Calculated properties

[hybrid DFT (HSE06)] Ca2CoIrO6 in P-1: calculated least direct gap = 1.47 eV
[hybrid DFT (HSE06)] C16H16Cl2O2Sn in Cc: calculated least direct gap = 5.20 eV, calculated band gap with spin-orbit coupling = 5.20 eV, calculated least direct gap with spin-orbit coupling = 5.20 eV
[hybrid DFT (HSE06)] BFO in Cm: calculated least direct gap = 9.00 eV, calculated band gap with spin-orbit coupling = 9.00 eV
[r2SCAN+rVV10] C13H12Br2N2Zn in P-1: calculated least direct gap = 1.91 eV
[hybrid DFT (HSE06)] SiSF2 in Pnna: calculated least direct gap = 5.33 eV, calculated band gap with spin-orbit coupling = 5.33 eV
[hybrid DFT (HSE06)] InMo2O8Rb in Pnma: calculated least direct gap = 5.39 eV, calculated band gap with spin-orbit coupling = 5.38 eV
[hybrid DFT (HSE06)] AgF3Rb2 in C2/c: calculated least direct gap = 4.14 eV, calculated band gap with spin-orbit coupling = 4.10 eV
[hybrid DFT (HSE06)] Cl5Cs2Dy in Pnma (remark: 4f levels left out): calculated least direct gap = 6.15 eV
[hybrid DFT (HSE06)] C30H38N4O6S2 in P-1: calculated least direct gap = 4.28 eV, calculated band gap with spin-orbit coupling = 4.22 eV
[GW (G0W0@r2SCAN)] orthorhombic SiAs2 in Pbam: calculated least direct gap = 1.82 eV, quasiparticle weight at valence top = 0.77, quasiparticle weight at conduction bottom = 0.78, calculated band gap with spin-orbit coupling = 1.70 eV, calculated least direct gap with spin-orbit coupling = 1.82 eV
[hybrid DFT (HSE06)] F6GaPdTl in P312: calculated least direct gap = 3.80 eV
[hybrid DFT (HSE06)] TlGeF5 in C2/c: calculated least direct gap = 5.65 eV, calculated band gap with spin-orbit coupling = 5.53 eV, calculated least direct gap with spin-orbit coupling = 5.55 eV
[hybrid DFT (HSE06)] K2MgO12Pu3 in P-1: calculated least direct gap = 2.51 eV
[hybrid DFT (HSE06)] HNaP in P1: calculated least direct gap = 2.88 eV, calculated band gap with spin-orbit coupling = 2.81 eV
[hybrid DFT (HSE06)] CdCl6RbV in C2: calculated least direct gap = 3.06 eV
[hybrid DFT (HSE06)] MoO12Rb2U3 in C2/m: calculated least direct gap = 1.42 eV